Calculated properties

## Zn3N2 [C2/m]
PET-MAD-S 1.6 (machine-learned potential) results
remark: without LO-TO splitting
maximum zone-center phonon frequency (no LO-TO splitting): 595 cm^-1

## ZrRhAuZn [I-4m2]
r2SCAN results
E_f: -0.61 eV atom⁻¹

## InB3As2Sb2 [R3m, rhombohedral]
LAK results
electronic DOS in a window of about ±0.2 eV centered on the Fermi energy: 0.030 states/eV per atom

## Hg2CdSeTe2 [Cm, monoclinic]
Stillinger-Weber (force field) results
polycrystalline shear modulus in the Voigt-Reuss-Hill approximation: 17.67 GPa
E_VRH: 46.91 GPa
Poisson's ratio (Voigt–Reuss–Hill average): 0.327
longitudinal wave velocity of the polycrystalline aggregate: 3.053 km/s
isotropic aggregate VS: 1.547 km/s
Debye temperature from elastic constants: 163.0 K

## CsBrI2 [R-3m]
vdW-DF-cx results
volume per atom: 42.2 Å³/atom

## In2ZrF6 [C2/m]
AM05 results
remark: doubtful
CBM effective mass: 0.88 m_e

## Ca6PtO8 [Fm-3m, cubic]
SCAN results
remark: doubtful: it includes the strain energy of another functional's geometry
E_f: -2.84 eV atom⁻¹

## In2AlP2As [P3m1, trigonal], -1.5% (0001) biaxial strain
GFN1-xTB (tight binding) results
E(ε) − E(0): 4.201 meV/atom
average in-plane stress (tensile positive): -1.848 GPa

## KRb3Sr4Bi4 [I4mm]
PBEsol results
isotropic aggregate VS: 1.174 km/s
Debye temperature from elastic constants: 109.3 K

## Co3CuAl2 [P4mm, tetragonal], -1.5% (001) biaxial strain
optB88-vdW results
volume per atom: 11.6 Å³/atom

## Si5C3 [R3m, rhombohedral], +2% [0001] uniaxial strain
r²SCAN+D3(BJ)-ATM results
electronic DOS in a window of about ±0.2 eV centered on the Fermi energy: 0.165 states/eV per atom
tension-positive uniaxial stress: 8.087 GPa

## ordered CsSnCl2.5I0.5 [Amm2, orthorhombic], (001) plane strained biaxially by +2%, remaining dimensions unchanged
HSE06 results
calculated band gap: 2.15 eV

## Rb2HgGeSe4 [I-42m, tetragonal]
PBEsol+D3(BJ) results
E_f: -0.72 eV atom⁻¹

## Au2SnBi2 [P2_1/m, monoclinic]
PBEsol results
electronic DOS in a window of about ±0.4 eV centered on the Fermi energy: 0.425 states/eV per atom

## ordered Ge0.6Si0.4 [R-3m, rhombohedral], (0001) plane strained biaxially by +4.5%, remaining dimensions unchanged
GFN1-xTB (tight binding) results
remark: without LO-TO splitting
maximum zone-center phonon frequency (no LO-TO splitting): 317 cm^-1

## La4Se3O4 [Amm2, orthorhombic], -2.4% (010) biaxial strain
LDA results
average in-plane stress (tensile positive): -4.259 GPa

## AgAlSiS4 [I-4, tetragonal], +0.5% (001) biaxial strain
r²SCAN+D4 results
remark: without LO-TO splitting
maximum zone-center phonon frequency (no LO-TO splitting): 529 cm^-1

## Ti2Sn [P63/mmc]
PET-OMAD-S (machine-learned potential) results
polycrystalline shear modulus in the Voigt-Reuss-Hill approximation: 53.70 GPa
E_VRH: 139.2 GPa
elastic constant C11: 198.2 GPa
elastic constant C12: 120.0 GPa
elastic constant C13: 28.42 GPa
elastic constant C33: 273.6 GPa

## CaPbF6 [Fm-3m], at 6 GPa
evGW0@PBEsol results
calculated direct gap Eg,dir: 8.338 eV

## zinc-blende CdTe [F-43m], +2% biaxial strain in the (111) plane, other dimensions held
vdW-DF2 results
E(ε) − E(0): 5.458 meV/atom
average in-plane stress (tensile positive): 1.207 GPa

## ordered Cd0.25Hg0.5Zn0.25Te [I-4, tetragonal]
MACE-MPA-0 (machine-learned potential) results
E_f: -0.34 eV atom⁻¹

## CsPt2Se3 [R-3m, rhombohedral]
PET-OMat-S (machine-learned potential) results
volume per atom: 29.9 Å³/atom

## V4SnB2Se [P-6m2, hexagonal]
HSE06 results
calculated band gap: 0.00 eV

## CaCN2 [P6_3/mmc, hexagonal]
r2SCAN results
volumetric mass density: 2.282 g/cm3
mean distance to the closest neighbouring atom: 1.539 Å
lattice parameter a: 3.688 Å
c-axis lattice parameter: 9.894 Å
avg. NN distance at the Ca site (6 neighbors): 2.466 Å
experiment: CaCN2 (hexagonal, R-3m): density = 2.29 g/cm³ (298 K)

## Ca4In [I4/m, tetragonal]
PBEsol results
remark: doubtful
electronic DOS in a window of about ±0.2 eV centered on the Fermi energy: 0.917 states/eV per atom

## CsYS2O8 [P-3m1]
LDA results
CBM effective mass: 0.77 m_e

## Ba2AuN [R-3m, rhombohedral]
HSE06 results
calculated direct gap Eg,dir: 1.171 eV

## Hf3TiRh4Sb4 [P-43m]
HSE06 results
remark: without LO-TO splitting
maximum zone-center phonon frequency (no LO-TO splitting): 241 cm^-1

## Ba3Lu2O6 [I4/mmm]
HSE06 results
calculated band gap: 3.87 eV

## ordered RbNaSe0.5Te0.5 [P4mm, tetragonal]
r2SCAN results
remark: doubtful
hole effective mass (harmonic mean over directions): 1.165 m_e

## CoHgC4N4Se3S [P1, triclinic], keeping the CdHgC4N4Se3S lattice
HSE06 results
magnetization M: 0.21 μB per atom

## Ti4ZnInC2 [P-6m2, hexagonal]
r2SCAN results
volume per atom: 14.4 Å³/atom